Calculated properties

Q: What does r²SCAN give for TlBi4In7S18 in Pm, no. 6?
A: The net magnetic moment is 0.00 μB/atom.